Computed values

ErHf2Os3 (P4/mmm, tetragonal), (103)-oriented surface by r²SCAN -> surface energy per unit area 2.63 J m-2
AlBaCuS7Si2 (P3_1, trigonal), (01-12)-oriented surface by r²SCAN (remark: may be polar) -> surface energy per unit area 0.48 J m-2
PTi3 (I-4, tetragonal), (100)-oriented surface by r²SCAN -> surface energy per unit area 2.19 J m-2
In2P4SnZn (I-42m, tetragonal), (103)-oriented surface by r²SCAN -> surface energy per unit area 0.85 J m-2